Calculated properties

formula & symmetry & case & functional & remark & result \\
\hline
MgGeO$_{3}$ (magnesium metagermanate) & #155 & - & HSE06 & - & effective mass of electrons 0.33 mₑ \\
LiAgIn$_{2}$Se$_{4}$ & #82 & biaxially strained by +2% in the (100) plane & PBEsol & - & effective mass of electrons 0.10 mₑ \\
Ta$_{2}$Ni$_{2}$AlIn & #115 & - & LDA & - & arithmetic mean of the Voigt and Reuss shear moduli 90.11 GPa; polycrystalline Young's modulus (Hill) 231.4 GPa; elastic constant C$_{11}$ 298.5 GPa; elastic constant C$_{12}$ 127.6 GPa; elastic constant C$_{13}$ 110.6 GPa; elastic constant C$_{33}$ 314.2 GPa \\
CaMnO$_{2}$ & #123 & spin-parallel state & optPBE-vdW & - & average DOS within approximately ±0.4 eV of the Fermi level 0.265 states/eV per atom; spin polarization ratio near the Fermi energy -35.73 %; maximum local spin moment 3.184 μB \\
Mg3P2 & C2/m & -1.6% biaxial strain in the (001) plane & HSE06 & - & maximum first-shell bond length around magnesium 3.039 Å; (001) out-of-plane strain 0.862 % \\
RbCuC2 & P42/mmc & - & HSE06 & - & ΔH$_{f}$ 0.23 eV/atom \\
NiIrCu$_{6}$ & #123 & - & LDA & - & average DOS within approximately ±0.2 eV of the Fermi level 0.728 states/eV per atom \\
W$_{3}$S$_{2}$Se$_{2}$Te$_{2}$ & #156 & - & HSE12s & doubtful: the gap is so narrow that the bands may be crossed or inverted & computed band gap 0.10 eV \\